Simulation summary

Compound & Space group & System & Method & Remark & E$_{form}$ [eV/atom] & measured \\
\hline
spinel Co$_2$GeO$_4$ & - & - & r²SCAN & - & -1.5 & - \\
EuGa2Al2 & I4/mmm & - & PBE & - & -0.4 & - \\
AlB$_2$N$_2$Sb & Cm & - & PET-OMAD-S (machine-learned potential) & - & -0.5 & - \\
Y4Bi2NbSbSe14 & C2/m & - & LDA & doubtful: it includes the strain energy of another functional's geometry & -0.8 & - \\
Mg$_2$Mn$_2$N & P4/mmm & - & AM05 & doubtful: it includes the strain energy of another functional's geometry & 0.0 & - \\
rock-salt InN & Fm-3m & started as Cmcm & PBE & - & 0.3 & InN (wurtzite, P63mc): formation enthalpy -21 kJ/mol (298 K) \\
RbCaI$_3$ & Pnma & - & PET-OMAD-S+D3(BJ) (machine-learned potential) & - & -1.9 & - \\
Au$_3$Cu$_5$In$_8$ & P-3m1 & - & vdW-DF-cx & - & 0.0 & - \\
β-SrBr2 & Fm-3m & - & PBE & - & -2.2 & SrBr2 (P4/n): formation enthalpy -717.6 kJ/mol, or -2.479 eV/atom (298 K) \\
Au$_3$In$_2$Sn & C2/m & - & PBEsol & - & -0.1 & - \\
Li$_2$NbBiO$_6$ & R3 & - & r²SCAN & doubtful: it includes the strain energy of another functional's geometry & -2.0 & - \\
Ga$_2$AlInS$_6$ & Cm & - & PBE & - & -0.7 & - \\
WMo3Se4Te4 & Pm & - & PBE & doubtful: it includes the strain energy of another functional's geometry & -0.4 & - \\
antiperovskite Y3TlC & Pm-3m & - & PBEsol & - & -0.6 & - \\
YScAl$_2$O$_6$ & P-3m1 & - & r²SCAN & - & -3.6 & - \\
hexagonal NiSb & - & - & LDA & - & -0.3 & formation enthalpy -66.2 kJ/mol (NiAs type, 298 K) \\
RuCuAl2 & P4/mmm & - & PBE & doubtful: it includes the strain energy of another functional's geometry & -0.5 & - \\
GeSc$_2$Se$_2$Te$_2$ & C2 & C2 order & PET-OMAD-S (machine-learned potential) & - & -1.0 & - \\
Ag$_3$Cu$_2$NiPb$_2$ & Amm2 & - & LDA & doubtful: it includes the strain energy of another functional's geometry & 0.2 & - \\
AuCo$_2$AlO$_4$ & C2/m & - & PBEsol & - & -1.1 & - \\
Co$_2$AuIn$_2$ & P3m1 & - & PET-OMat-S (machine-learned potential) & - & 0.1 & - \\
Bi$_2$ScAlO$_6$ & P-6m2 & - & PBEsol & - & -2.2 & - \\
Sn2W2MoS10 & - & sheet & r²SCAN+SOC & doubtful: it includes the strain energy of another functional's geometry & -0.5 & - \\
scheelite-type YVO$_4$ & - & - & MS2 & doubtful: it includes the strain energy of another functional's geometry & -3.2 & - \\
MoPbS$_4$ & Cmmm & - & r²SCAN & - & -0.2 & - \\
HfVO$_4$ & P-4m2 & - & PBEsol & - & -2.9 & - \\
CoCu5 & P-3m1 & - & MACE-MPA-0 (machine-learned potential) & - & 0.1 & - \\
Sc$_4$Fe$_2$InAl & Pmmm & - & PBEsol & doubtful: it includes the strain energy of another functional's geometry & -0.3 & - \\
Ta4Ru2C3N3 & P-62m & - & PBEsol & - & -0.5 & - \\
LaYAl$_2$Se$_6$ & R32 & - & SevenNet-l3i5 (machine-learned potential) & - & -1.2 & - \\
RuNbSe$_4$ & P-6m2 & - & PBE & doubtful: it includes the strain energy of another functional's geometry & -0.5 & - \\
CuIn & P4/mmm & - & r²SCAN & - & 0.1 & - \\